DFT results

[GGA-PBEsol] FeSb2O6 [P-31m]: average volume per atom = 12 Å³/atom